Computed values

Mg substituting for Ru at the Σ3 (112)[1-10] symmetric tilt grain boundary in RuAl with the CsCl structure (substitutional at the most compressed Ru site, one solute per 0.87 nm²) was studied in r²SCAN (remark: not checked against measurements; the host has moments that may be an artifact), where its impurity segregation energy with respect to a substitutional lattice site in bulk RuAl (negative if bound) equals 0.24 eV.
Al substituting for Ru at the coincidence interface of RuAl(110) with Ti-terminated TiN(111) (one antisite atom per 1.64 nm², matched at 13:21 surface cells, rotated by 11.3°, TiN strained by 1.7% and -1.2%) was studied in RPBE (remark: not checked against measurements; an idealized interface, with no sites tried inside the TiN), where its ΔE_seg for the lowest-energy segregation site, bulk RuAl substitutional reference (negative = attractive) equals -0.21 eV.
Within r²SCAN, S substituting for Al at the coincidence interface of RuAl(110) with Ta-terminated WC-type TaN(0001) (substitutional at the most loosely packed Al site, 1.51 nm² per solute, 6:10 supercell matching, rotation 24.7°, in-plane strain in TaN of 1.6% and -0.5%) (remark: not checked against measurements; an idealized interface, with no sites tried inside the TaN) is found to have an impurity segregation energy with respect to a substitutional lattice site in bulk RuAl (negative if bound) of 0.12 eV.
Within r²SCAN, S substituting for Ru at the RuAl(110)/Si-terminated 3C-SiC(111) coincidence interface (substituting for Ru 1.1 Å from the interface plane, one solute atom per 1.64 nm², matched at 13:20 surface cells, rotated by 16.1°, SiC strained by 0.8% and -1.3%) (remark: not checked against measurements; an idealized interface, with no sites tried inside the SiC; the host has moments that may be an artifact) is found to have an impurity segregation energy with respect to a substitutional lattice site in bulk RuAl (negative if bound) of -1.29 eV.